DFT results

Q: What does r²SCAN give for AlAsO4 [#4]?
A: The electron density of states mass is 0.55 m_e, the effective density of conduction states at 300 K is 1e+19 per cm³, the distance to the next conduction band is 1.48 eV, the hole mass is 3.8 m_e, the hole density of states mass is 7.7 m_e and the effective density of valence states at 300 K is 5.4e+20 per cm³.

Q: What does r2SCAN+U give for Pb2V3O9 [#1]?
A: The mean Bader basin volume (Pb) is 20.8 Å³, the mean Bader basin volume (V) is 7.3 Å³ and the mean Bader basin volume (O) is 14.2 Å³.

Q: What does r²SCAN give for V8Ga3 [#12]?
A: The mean Bader basin volume (V) is 12.5 Å³ and the mean Bader basin volume (Ga) is 16.9 Å³.

Task: estimate the r²SCAN result for Ta6CrPt [#139].
Answer: width of hyperbolic range 0.00 eV and mean interband ε2 from 800 to 2500 nm 55

Task: estimate the r²SCAN result for Ir2ZnB2 [#139].
Answer: elastic constant (C11) 390 GPa, elastic constant (C12) 158 GPa, elastic constant (C13) 189 GPa, elastic constant (C33) 371 GPa, elastic constant (C44) 158 GPa and elastic constant (C66) 110 GPa

Q: What does r²SCAN give for Sr2Pd4CuAs3 [#115]?
A: The electrons per atom (filled shells, As 4p) is 3.9 and the band centre from the Fermi level (filled shells, As 4p) is -3.56 eV.

Q: What does r2SCAN+U give for Li4NiTaO6 [#5]?
A: The volume is 8.9 Å³ per atom.

Q: What does r²SCAN give for CsPbPdF6 [#74]?
A: The theoretical band gap is 1.23 eV.